Simulation summary

| Formula | Symmetry | Case | Functional | Remark | Result |
|---|---|---|---|---|---|
| Si dangling bond with two N and one O back bonds near the Si(001)/Si4O5N2 interface | - | 4.1 Å into the amorphous Si4O5N2 from interface 1, total charge 0, reaction: Si-H + HF → Si-F + H2 | HISS | one path at one site in one model; an end point may not be fully relaxed; more than one step, with one saddle converged; not checked against measurements | transition-state energy ETS referenced to the isolated neutral passivated dangling bond and HF(g) 0.99 eV |
| clean AlN(10-10) surface | - | etch step *AlCl + HCl(g) → *AlCl-Cl + H (on 1 N) (HCl splitting its H-Cl bond; once the site has reacted with 1 HCl), 0.93 nm² slab model | r2SCAN+rVV10 | other bonds change too; the product isn't quite the equation's | change in zero-point energy from the separated reactants to the product 0.14 eV |
| hydrogenated amorphous silicon, with 10% H (modelled as H12Si108) | - | reaction Si-Si + NH3 → Si-NH2 + H-Si of one molecule with one Si-Si bond, at one 2.33 Å bond picked as typical, with the attacked Si bonded to 4 Si, and the leaving Si to 4 Si at angles of 98°, 99° and 102° to the bond | r2SCAN+rVV10 | barely checked against measurements; a learned potential made the glass; other bonds change too; some cells of the glass have a lower form; probably about 0.2 eV too low, to judge by coupled cluster on molecules | TS energy (relative to the isolated molecule and bare glass) 4.76 eV |
| methylated amorphous SiO2 with 2.8 × 10¹⁴ Si-CH3/cm² and 1.4 × 10¹⁴ OH/cm² (SiOCH model) | - | inhibitor layer of isopropanol (bound by iPrOH + OH* → C3H7O* + H2O), slab cell with a surface area of 1.45 nm² | HSE06-D3(BJ)//r2SCAN+rVV10 | r2SCAN+rVV10 missed its lab check on layers' densities and losses; another form might fill its gaps; one patch of a glass that a learned potential made; the slab may have a lower form; this layer may not form | mean reaction energy of the molecules added between 0 and 0.7 per nm² -0.32 eV; mean reaction energy of the molecules added between 0.7 and 1.4 per nm² 0.97 eV |
| monoclinic HfO2 | P21/c | B on Hf's site, charge -1, B relaxed off the site, like an interstitial beside a vacancy, no free-carrier scattering, 1e20 defects/cm³ | HSE06 (partly with r2SCAN force constants) + T-matrix and Boltzmann transport | the same calculation in r2SCAN missed its lab check on dopants that give free carriers; the host's anharmonic force constants fit less well than usual | mean rate of pure mass-difference scattering of phonons by defects at 1.5 THz 0.85 ns⁻¹; mean rate of pure mass-difference scattering of phonons by defects at 2 THz 2.5 ns⁻¹; mean rate of pure mass-difference scattering of phonons by defects at 3 THz 14 ns⁻¹; mean rate of pure mass-difference scattering of phonons by defects at 4 THz 38 ns⁻¹; mean rate of pure mass-difference scattering of phonons by defects at 6 THz 53 ns⁻¹; mean rate of pure mass-difference scattering of phonons by defects at 8 THz 17 ns⁻¹ |
| YAl3N4 | #8 | cobalt at the aluminum position (Co_Al), atomically ordered alloy, substitution at the 2a Wyckoff site, 4 neighbouring N atoms, average site–N distance 1.96 Å | HSE06 hybrid DFT | this method missed its lab check on levels | luminescence band width at 300 K for capture of an electron by the defect with charge 0 0.56 eV |
| amorphous 2:1:3 indium-gallium-zinc oxide | - | Zn atom (bonded to 4 O; 3.08 Å from the defect) at an O vacancy (charge +2; the missing O was bonded to 1 In, 1 Ga and 2 Zn; nearest metals Zn at 1.8 Å, In at 2.1 Å, Zn at 2.5 Å, Ga at 2.7 Å and Zn at 3.1 Å) | LAK on r2SCAN geometries | such values missed their lab check; a learned potential made the glass; includes a lasting rearrangement of the glass | ⁶⁷Zn NMR quadrupolar coupling parameter C_Q 20.9 MHz |
| InGaZnO4 in a low-density amorphous state at 5.24 g/cm³ | - | O atom (bonded to 1 In, 2 Ga and 1 Zn at 1.87 to 2.37 Å), defect-free quenched configuration #6 | r2SCAN with semicore states | such values missed their lab check; a learned potential made the glass; the sign means little, as η is near 1 | ¹⁷O quadrupole coupling C_Q (eQV_zz/h) 2.73 MHz |
| polar orthorhombic (Pca21) HfO2 with Nd on 6.25% of the cation sites and compensating vacancies on 1.56% of the O sites | - | (111) film at +2% biaxial strain, one quasi-random Hf30Nd2O63 cell, single domain, axis 1 the long one and 3 along the polarization as counted from fluorite | DFT-LDA | not checked against measurements | piezoelectric modulus d33,f of a laterally clamped film along the surface normal -0.29 pm/V |
| gas-phase ion-pair formation e⁻ + Zn(tBu) → Zn⁺ + tBu⁻ + e⁻ | - | - | CCSD(T)//ωB97X-D3(BJ) | not checked against measurements | Eth (thermochemical, 0 K) 9.83 eV |
| F-covered TiN(111) with all sites of the next N plane occupied by F | - | H2 adsorbed, slab cell with a surface area of 0.93 nm² | optB88-vdW//r2SCAN+rVV10 | not checked against measurements | non-dissociative adsorption energy (negative if bound) -0.07 eV |
| gaseous SeH(OiPr) | - | name: hydrido(isopropoxo)selenium | binary-encounter-Bethe (BEB) theory on Hartree-Fock orbitals with an ωB97M-V threshold | not checked against measurements | 10 eV total electron ionisation (EI) cross-section 0.217 Å²; 12 eV total electron ionisation (EI) cross-section 0.680 Å²; 15 eV total electron ionisation (EI) cross-section 1.83 Å²; 20 eV total electron ionisation (EI) cross-section 4.72 Å²; 30 eV total electron ionisation (EI) cross-section 9.04 Å²; 50 eV total electron ionisation (EI) cross-section 12.7 Å² |
| ligand-exchange intermediate for ScCl3(g) + SiH2Cl2(g) → ScHCl2(g) + SiHCl3(g) | - | spin singlet, original and newly formed bonds coexisting | PBE0-D3(BJ)//ωB97X-D3(BJ) | not checked against measurements | enthalpy at 298 K with respect to the infinitely separated reactants 37.6 kJ/mol |
| iridium (Ir) | #225 | (100) cleavage, interlayer spacing 1.92 Å at the cleavage plane | r2SCAN meta-GGA | - | tensile stress across the cleavage plane when rigidly opened by 1.05 Å 34.2 GPa; tensile stress across the cleavage plane when rigidly opened by 1.4 Å 22.9 GPa; tensile stress across the cleavage plane when rigidly opened by 1.9 Å 11.6 GPa; tensile stress across the cleavage plane when rigidly opened by 2.6 Å 3.96 GPa; tensile stress across the cleavage plane when rigidly opened by 3.6 Å 0.78 GPa |
| amorphous 1:1:2 indium-gallium-zinc oxide | - | defect-free quenched configuration #5 | HSE06 ΔSCF on r2SCAN geometries | such values missed their lab check; a learned potential made the glass | Δ(ΔBE) vs. crystalline In2O3 (mean O 1s BE minus mean In 3d BE) 0.19 eV; change in the average O 1s − Ga 2p binding energy difference relative to crystalline β-Ga2O3 -0.26 eV; Δ(ΔBE) vs. crystalline ZnO (mean O 1s BE minus mean Zn 2p BE) -0.30 eV |
| gaseous PtO | - | name: platinum monoxide | B2GP-PLYP-D3(BJ)//ωB97X-D3(BJ) | not checked against measurements | ionisation energy (vertical) 10.11 eV |